Crystal, Case, Theory, Remark, Result
C15b Laves phase MgCu₄Sn, r2SCAN structure, r²SCAN + Boltzmann transport with a constant relaxation time, this method missed its lab check on Hall coefficients for a constant mean free path; the mean Hall coefficient's sign depends on the scattering that is assumed, ordinary weak-field Hall coefficient at 295 K (negative if electron-like) -2.46 ×10⁻¹⁰ m³/C
the aqueous cleavage of the Si-Si bond of Si(BH3⁻)(SiH3)(OH)-SiH3 (a cluster model of silicon with boron) by HF2⁻, "3 further explicit waters, etchant at 1 mol/L, direct path with no adduct", LC-ωPBE-D3(BJ)/SMD//B3LYP-D4, this method missed its lab check; continuum solvation is poor at so high a charge, "Gibbs energy barrier at 25 °C (largest rise from the reactants or any minimum reached first) 108.9 kJ/mol; log10 of the Eyring rate per bond in s⁻¹ (25 °C, 1 mol/L of etchant) -6.3"